## BaZnO2 in P3121
r2SCAN+rVV10 results
largest coupling of a longitudinal thickness vibration: 3.4 %
largest longitudinal piezoelectric strain coefficient: 11.7 pC/N
largest longitudinal piezoelectric stress coefficient: 0.75 C/m²
largest transverse coefficient e31,f of a clamped film: 1.18 C/m²
largest longitudinal piezoelectric voltage coefficient: 90.1 mV m/N
largest harvesting figure e31,f²/ε: 12.0 GPa

## rubidium hydroxide in Cmc2$_{1}$, #36
PBEsol, Reuss's bound at 300 K results
Reuss bulk modulus at 300 K by PBEsol: 21 GPa

## olivine-type calcium orthogermanate
HSE06 hybrid DFT results
computed band gap: 5.46 eV

## Nb$_{2}$Te in P4/nmm, #129
r2SCAN meta-GGA results
volume: 22.2 Å³ per atom

## RaAg$_{2}$Tl in C2/m, #12
r2SCAN meta-GGA results
formation energy: -0.21 eV per atom

## CaCu$_{3}$Co$_{4}$O$_{12}$ in Im-3, #204
r2SCAN+U results
density: 6.14 g/cm³
energy above competing phases: 47 meV/atom
states at Fermi level: 0.39 per eV per atom

## Sb$_{2}$TeI in R-3m, #166
r2SCAN+rVV10 results
formation energy: -0.18 eV per atom

## ThCuSnSb in P4/nmm, #129
r2SCAN meta-GGA results
density: 9.22 g/cm³
energy above competing phases: 22 meV/atom
cohesive energy: 4.49 eV/atom
states at Fermi level: 0.14 per eV per atom

## litharge (lead(II) oxide)
an optimally tuned hybrid (PBE-based) results
tuned share of exact exchange at short range: 17.1 %
spread of the Wannier function that it's tuned on: 1.72 Å²

## Ni$_{4}$CoO$_{5}$ in I4/m, #87
harmonic phonons (r2SCAN+U, with PBEsol+U's Born charges) results
lowest optical phonon at Γ (negative if imaginary) by r2SCAN+U: 197 cm⁻¹
highest phonon at Γ without the LO shift by r2SCAN+U: 490 cm⁻¹
lowest phonon among the waves that double the cell (negative if imaginary) by r2SCAN+U: 124 cm⁻¹
most imaginary phonon (negative, or 0 if there is none) by r2SCAN+U: 0 cm⁻¹
top of the phonon spectrum by r2SCAN+U: 570 cm⁻¹
mean phonon frequency by r2SCAN+U: 319 cm⁻¹

## Ca$_{2}$Cu$_{6}$As$_{5}$ in I4/mmm, #139
r2SCAN meta-GGA results
width of the hyperbolic range of photon energy: 0.00 eV
chroma C*: 5
lightness L*: 74
redness a*: -1
yellowness b*: 5
least plasma energy over polarisations: 3.04 eV

## LiYGe in Pnma
r2SCAN meta-GGA results
density: 4.62 g/cm³
cohesive energy: 3.83 eV/atom
states at Fermi level: 0.112 per eV per atom

## CsAuS in Cmcm, #63
HSE06 hybrid DFT results
volume: 35.3 Å³ per atom

## Hf$_{2}$GeTe$_{2}$ in P-3m1, #164
r2SCAN meta-GGA results
phonon-limited resistivity at 300 K along the best direction in r2SCAN: 19.40 μΩ cm
ratio of the highest to the lowest resistivity by direction in r2SCAN: 5.03
phonon-limited resistivity at 77 K by Ziman's formula in r2SCAN: 4.60 μΩ cm
rise of the phonon-limited resistivity with temperature at 300 K in r2SCAN: 0.356 % per K
Drude lifetime of the electrons at 300 K in r2SCAN: 15.2 fs
plasma energy in r2SCAN: 3.49 eV

## Sm2TlGe2 in P4/mbm
PBEsol, at 300 K with vibrations results
volume at 300 K with vibrations by PBEsol: 24.03 Å³ per atom

## LiYCl$_{4}$ in P4/nbm, #125
r2SCAN+D4 results
volume: 22.1 Å³ per atom